Calculated properties

## tetragonal CaIrSn (space group No. 129), biaxial ε∥ = +3%, (001) plane
HSE06 results
average volume per atom: 24.0 Å³/atom